Crystal; Symmetry; System; Theory; Remark; Surface formation energy [J/m²]
Cu2Ga2MgSc; P-3m1; (11-20) face, 6.4 Å slab; DFT (LDA); doubtful: it includes the strain energy of another functional's geometry; 1.63
Ba2BiKO5; Immm; (1 0 0) face, 8.6 Å slab; DFT-PBEsol; -; 0.51
N2STe2Y4; C2/m; (0 1 0) face, 7.9 Å slab; r2SCAN+D3(BJ); doubtful: it includes the strain energy of another functional's geometry; 1.17
CuGaU; P63/mmc; (11-20) face, 6.9 Å slab; DFT-r2SCAN; -; 1.48
CoPt2Cu; R3m; (11-20) surface, 6.7 Å film; DFT-r2SCAN; -; 2.03
C5Ti6; C2/m; (1 1 0) face, 13.1 Å slab; vdW-DF3-opt1; doubtful: it includes the strain energy of another functional's geometry; 3.04
FNdS; P4/nmm; (0 0 1) face, 20.4 Å slab; DFT-r2SCAN; -; 0.57
LaRh2P2; I4/mmm; (100) surface, 8.3 Å film; optB88-vdW; doubtful: it includes the strain energy of another functional's geometry; 1.55
fergusonite gadolinium orthoniobate; -; (1 1 0) face, 9.6 Å slab; DFT-PBEsol; -; 1.08
Al2Ga5Zn4; C2/m; (1 0 0) face, 10.4 Å slab; DFT (LDA); doubtful: it includes the strain energy of another functional's geometry; 0.77
Al3Co2Cu; P4/mmm; (1 0 1) face, 8.1 Å slab; MS1; doubtful: it includes the strain energy of another functional's geometry; 2.32
orthorhombic BaCu2Se2; -; (0 0 1) face, 10.6 Å slab; DFT-r2SCAN; -; 0.63
CoFe; Pm-3m; (1 1 0) face, 7.9 Å slab; PET-OMat-S (machine-learned potential); -; 2.32
Sr4PbSe5; I4/m; (100) surface, 4.9 Å film; DFT-PBEsol; -; 0.55
Ga2In2IrSr; Pmma; (0 0 1) face, 21.8 Å slab; DFT-HSE06; doubtful: it includes the strain energy of another functional's geometry; 0.86
BiPt2Y2; P4/mbm; (1 0 0) face, 15.8 Å slab; HSE03+SOC; doubtful: it includes the strain energy of another functional's geometry; 1.19